Simulation summary

Within r2SCAN+rVV10, InTe (space group C2/m, #12) is found to have a hole DOS mass mdh of 1.1 m_0, an effective valence band density of states (300 K) of 2.7e+19 per cm³ and a splitting of the top two valence bands of 0.05 eV.

NdRh2Ge2 (space group I4/mmm, #139) was studied in DFT-r2SCAN, where its modulus of elasticity in shear equals 72.5 GPa, its E equals 184 GPa, its Poisson coefficient equals 0.27, its mass density equals 9.11 g/cm^3, its bulk modulus of elasticity equals 135 GPa and its Ranganathan–Ostoja-Starzewski anisotropy index equals 0.28.

Mo2Rh9Pd (space group P4/mmm, #123) was studied in DFT-r2SCAN, where its absorption cross section per particle volume (C_abs/V) for a small sphere immersed in water, 400 to 700 nm equals 6.3 μm²/μm³ and its absorption cross section per particle volume (C_abs/V) for a small sphere immersed in water, 700 to 1350 nm equals 1.8 μm²/μm³.

Within DFT-r2SCAN, NaHg2IO6 (space group R-3) is found to have a r2SCAN band gap without spin-orbit coupling of 1.07 eV.

Within DFT-r2SCAN, Sc5MgAg6 (space group Immm, #71) is found to have a Sc 3d orbital occupancy per atom of 1.9, a mean energy of the filled scandium 3d states measured from the Fermi level of -1.76 eV, an Ag 4d orbital occupancy per atom of 9.7 and a mean energy of the filled silver 4d states measured from the Fermi level of -5.35 eV.

SrPd4Cu2Ga (space group R-3m, #166) was studied in DFT-r2SCAN, where its unscreened Drude plasma frequency ħω_p equals 4.18 eV, its minimum principal-axis bare plasma energy ħω_p,min equals 3.18 eV, its −ε1/ε2 at 633 nm equals 0.45, its solar absorptance αs (opaque) equals 37 %, its T_vis of a 10 nm film equals 33 % and its spectral width of the indefinite-permittivity range equals 0.00 eV.

Within r2SCAN+rVV10, Cs2GeI2Cl4 (space group I4/mmm) is found to have a ⟨q_Bader⟩(Cs) of 0.86 e, a ⟨q_Bader⟩(Ge) of 1.59 e, a ⟨q_Bader⟩(I) of -0.39 e and a ⟨q_Bader⟩(Cl) of -0.63 e.

LaAl(BO3)2 (space group R-3, #148) was studied in DFT-r2SCAN, where its density-of-states mass of conduction electrons equals 7.6 m_0, its conduction-band effective DOS at room temperature equals 5.3e+20 per cm³, its energy difference between the first and second conduction bands equals 0.18 eV, its mh* equals 3.9 m_0, its hole DOS mass mdh equals 14 m_0 and its effective valence band density of states (300 K) equals 1.2e+21 per cm³.